Calculations on the (130) surface of Hf5N4 in I4/m with r²SCAN yield a vacuum work function of 2.79 eV.
Calculations on the (10-10) Mg6GaSn2 surface in #189 with r²SCAN yield an E_surf of 0.73 J/m².
With r²SCAN, we obtain for Y20MnSi11 in #38 a density ρ of 4.46 g cm⁻³, an energy relative to the most stable decomposition products of 24 meV atom⁻¹, an E_coh per atom of 4.98 eV/atom and a DOS at E_F of 0.49 per eV per atom.
Calculations on V_S^{0} in Ag2Al2Te3S in #5 with r²SCAN yield a ΔM_tot per vacancy of 0.00 μ_B.